First-principles data

With r2SCAN+rVV10, we obtain for a B atom (in BCl; bonded to Cl, and to 4 Ta of the surface) of reacted BCl3 (split into BCl (on Ta) and 2 × Cl (on Ta)) on bare (110)-oriented tantalum surface (adsorbate coverage of 0.81 per nm²) (remark: other products may be lower) a d_B-Cl of 1.77 Å, a shortest B–Ta_surf bond distance of 2.23 Å, a distance from B to the farthest surface Ta atom bonded to it of 2.72 Å and a height z (z = 0 at the top heavy atom of the adsorbate-free surface) of 1.5 Å.